Simulation summary

Bi1 Sc5 Se4 (space group Immm, orthorhombic), +1% biaxial strain in the (001) plane / r²SCAN / volume 22.0 Å³ per atom
POI3 (space group Pmn21), +1% uniaxial strain along [001] / HSE06+D3 / volume 41.2 Å³ per atom
Cs1 P1 Zn1 (space group P-6m2, hexagonal), -0.8% uniaxial strain along [1-100] / GGA-PBEsol / volume 27.2 Å³ per atom
AgIn2AsSe2 (space group I-4m2) / r2SCANh / volume 28.0 Å³ per atom
Br2 Cl4 Se1 Tl2 (space group I4/mmm, tetragonal) / GGA-PBEsol / volume 27.1 Å³ per atom
S2 Se1 Y2 (space group Immm, orthorhombic) / r²SCAN / volume 27.6 Å³ per atom
Ba1 La2 O2 (space group I4/mmm, tetragonal), +2% biaxial strain in the (110) plane / GGA-PBEsol / volume 34.0 Å³ per atom
Ag3 F7 Hf1 (space group Cm, monoclinic) / SevenNet-l3i5 (machine-learned potential) / volume 16.0 Å³ per atom